DFT results

At the optB88-vdW level, a neutral missing S atom (v_S) (site 1 of 4) in Mo3 Nb1 S4 Se4 (No. 6) (24-atom host supercell) shows a N(E) within ~0.4 eV of E_F of 0.180 states/eV per atom.
At the r²SCAN level, B substituting for C (next to 3 Ti and 3 Zr) in ZrTi2C3 (P-3m1) (1 in 12) shows a ΔE_sub of 1.37 eV.
According to LDA, the (110) surface of Fe1 Hf1 Ti2 (No. 123) (6.3 Å thin film) (remark: doubtful) has an average nearest-neighbour interatomic distance of 2.522 Å, a slab thickness between the outermost nuclei of 4.198 Å and a shortest interatomic contact of 2.383 Å.
At the r²SCAN level, ordered In0.5Al0.25Ga0.25P0.75As0.25 (No. 38) shows an electron effective mass m* of 0.12 m_0.
At the SevenNet-0 (machine-learned potential) level, ordered CoAs0.5Sb0.5 (No. 8) (remark: without LO-TO splitting) shows a highest optical phonon frequency at Γ of 273 cm⁻¹.
According to WC, Co1 Tc1 (No. 123) has a basal-plane resistivity scaling figure of merit (ρ_0λ) of 4.428 10⁻¹⁶ Ω m² and a ρ × λ parallel to the c axis of 5.818 10⁻¹⁶ Ω m².
At the GGA-PBE level, the (010) surface of ordered Ta0.5Nb0.5C (No. 12) (4.7 Å thin film) shows an average nearest-neighbour interatomic distance of 2.176 Å, a slab thickness between the outermost nuclei of 3.185 Å and a shortest interatomic contact of 2.117 Å.
According to HSE06@PBE, an ultrathin sheet of S1 Se1 Zr1 (No. 156) (3 ML) (remark: doubtful) has an ionisation energy of 6.09 eV.
According to GGA-PBE, α-quartz germanium dioxide (No. 154) has a calculated minimum vertical band gap of 3.317 eV. Measurements on it find a band gap of 6.6 eV (hexagonal, quartz type).
According to GGA-PBE, the (100) surface of O4 V1 W1 (No. 65) (13.3 Å thin film) has a net magnetic moment μ of 0.29 μB per atom.
At the r²SCAN level, the (10-10) surface of Al5InSb6 (P31m) (19.6 Å film) shows an EA of 3.87 eV.
At the GGA-PBEsol level, the (110) surface of ordered Hf0.5Zr0.5N (No. 123) (9.1 Å thin film) shows a N(E) within ~0.2 eV of E_F of 0.402 states/eV per atom.
According to GGA-PBEsol, a neutral Cu-on-Ga antisite in CuGaAl (F-43m) (24-atom cell, from the pure elements) has an E_f of 0.54 eV.
At the r²SCAN level, Al2 Nb1 Ru4 Ti1 (No. 166) (remark: doubtful) shows a N(E) within ~0.4 eV of E_F of 0.436 states/eV per atom.
According to GGA-PBEsol, a neutral missing Ge atom (v_Ge) in Ca1 Ga1 Ge1 (No. 194) (relative to the pure elements, supercell of 36 atoms) has an E_f of 1.59 eV.
According to GGA-PBEsol, the (001) surface of rutile-type palladium(II) fluoride (5.2 Å thin film) has a N(E) within ~0.2 eV of E_F of 0.880 states/eV per atom.
According to r²SCAN, a Pb substitutional on Hg (Pb_Hg) in B2 LiHg (1/16 substitution) has a ΔE_sub of 0.09 eV.
At the r²SCAN level, Ag1 Cu2 (No. 164) shows a N(E) within ~0.2 eV of E_F of 0.279 states/eV per atom and a mean Fermi speed of 11.72 10⁵ m/s.
According to GGA-PBE, an O substitutional on N (O_N) (next to 6 Ti) in N3 Nb1 Ti2 (No. 164) (1/12 substitution) has a ΔE_sub of -1.60 eV.
According to revPBE, a Sn substitutional on Ti (Sn_Ti) in O6 Sr2 Ta1 Ti1 (No. 123) (1/4 substitution) has a N(E) within ~0.4 eV of E_F of 0.218 states/eV per atom.
According to GGA-PBE, the (110) surface of WGeSi (I4mm) (4.6 Å film) has an E_surf of 1.87 J/m².
According to rev-vdW-DF2, an ultrathin sheet of Se1 Te1 W1 (No. 164) (4 ML) has an EA of 3.44 eV.
According to GGA-PBE, a Sb substitutional on S (Sb_S) in marcasite iron disulfide (1/16 substitution) has a ΔE_sub of 1.69 eV.
At the GGA-PBEsol level, the (001) surface of HfZrO4 (P21) (15.6 Å film) shows an ionisation energy of 4.53 eV.
At the HSE06 level, a C substitutional on N (C_N) (next to 3 Ge) in Ge3 N8 Zr3 (No. 146) (1/16 substitution) shows a calculated widest DOS gap near the Fermi level E_F of 2.060 eV, a calculated gap between the highest occupied and lowest unoccupied levels of 2.060 eV, a total spin moment per cell of 1 Bohr magnetons and a largest on-site spin moment of 0.431 Bohr magnetons.
At the GGA-PBEsol level, the (10-10) surface of C2 N1 Zr3 (No. 182) (9.7 Å thin film) shows a N(E) within ~0.2 eV of E_F of 0.437 states/eV per atom.
At the r2SCAN+D3(BJ) level, a Br substitutional on Te (Br_Te) in Bi1 Sb1 Se2 Te1 (No. 160) (1/7 substitution) shows a ΔE_sub of -0.04 eV.
According to rev-vdW-DF2, the (100) surface of ordered InTe0.5S0.5 (No. 31) (4.2 Å thin film) has a calculated minimum vertical band gap of 1.160 eV.
According to GGA-PBEsol, the (110) surface of Al3 Rh1 (No. 123) (8.0 Å thin film) has a N(E) within ~0.2 eV of E_F of 0.532 states/eV per atom.
At the PBE+D3(BJ) level, an As substitutional on Se (As_Se) in Mo1 Re1 S3 Se1 (No. 156) (1/4 substitution) (remark: doubtful: the cells may differ in a second way, such as a distortion that only some of them made, so their differences needn't come from the stated change) shows a lattice parameter a of 3.142 Å, a c-axis lattice parameter of 12.30 Å, an average distance from the dopant site to its 3 nearest neighbors of 2.591 Å and a change in average atomic volume of -0.046 %.
According to GGA-PBEsol, ordered Mg0.6Zn0.4O (No. 12) has a lowest q = 0 optical phonon frequency ν_opt (minus sign if imaginary) of 135.2 cm⁻¹.
According to r²SCAN, the (010) surface of TiPtCuAl3 (Amm2) (3.7 Å film) has a N(E) within ~0.2 eV of E_F of 0.628 states/eV per atom.